Calculated properties

monoclinic hafnium oxide (P2₁/c, #14), Nᵢ–Nᵢ complex
functional: HSE06
remark: N_i–N_i(+6) may not be converged
transition level (6+/4+) above Ev: 0.33 eV
transition level (6+/4+) below Ec: 5.35 eV

Cu2ZnSnS4 (I-42m), F on S's site
functional: r2SCAN with HSE06 band edges
unpaired electron count at charge +1: 0.00
unpaired electron count at charge 0: 1
unpaired electron count at charge -1: 0.00

Pr₅Si₂O₈(SeO₃)₃F (P1̄, #2), electron self-trapping
functional: r²SCAN
polaron stabilization energy: 1.42 eV
Ec − Et: 3.70 eV
lattice deformation energy: 2.28 eV

Cu2Al2TeS3 (C2), (11-1) surface, ending in Al over 2 S, from the bulk band edges
functional: r²SCAN
VBM depth below vacuum: 5.21 eV